DFT results

Formula; Case; Method; Remark; ΔE_ads (negative means binding) [eV]
WCl5 on a fluorinated bixbyite Y2O3(111) slab with 3.1 F in bridging sites per nm²; coverage 0.52 per nm², intact; HSE06-D3//r²SCAN+rVV10; not checked against measurements; -3.73